* TlInSb4 [P6/mmm, hexagonal], 2 + 2 superlattice: LDA formation enthalpy 0.09 eV/atom
* GdYIn2Al4 [P4/mmm, tetragonal], 1 + 1 superlattice: PBEsol compression modulus 72 GPa
* FeIr2Co [P4/mmm, tetragonal]: HSE06 total magnetic moment per atom 1.52 μB per atom
* BaLaNO [R3m, rhombohedral]: MACE-MPA-0+D3(BJ) (machine-learned potential) cell volume per atom 19.5 Å³/atom
* Fe2CuCo2NiGa2 [P-4m2, tetragonal]: SevenNet-l3i5 (machine-learned potential) cell volume per atom 11.9 Å³/atom
* CdZn5Se3S3 [R3], 1 + 1 superlattice: r2SCAN hole conductivity effective mass (directional harmonic mean) 0.371 mₑ
* Nb2WAl [P4/mmm]: PET-MAD-S 1.6 (machine-learned potential) formation enthalpy -0.14 eV/atom
* ordered CoAl0.5Ga0.5Ge [Pmc2_1, orthorhombic], 1 + 1 superlattice: BEEF-vdW density of states within about 0.4 eV of the Fermi energy 0.609 states/eV per atom
* Nb2Al3Pt3 [Pmmn, orthorhombic], 2 + 2 superlattice: r2SCAN formation enthalpy -0.62 eV/atom
* Zr4CoPt [I422, tetragonal]: optB88-vdW density of states within about 0.4 eV of the Fermi energy 1.278 states/eV per atom
* Hf2IrPdSi2 [P2_1/c, monoclinic], 2 + 2 superlattice: HSE06 formation enthalpy -1.16 eV/atom
* FeRuNi2Au4 [P4mm], 2 + 2 superlattice: PET-OMat-S (machine-learned potential) cell volume per atom 14.9 Å³/atom